crystal  space group  functional  reflectivity at 450 nm [%]  reflectivity at 550 nm [%]  reflectivity at 633 nm [%]  reflectivity at 650 nm [%]
rhombohedral BaTe2Y  #160  r2SCAN+rVV10  22  15  10  9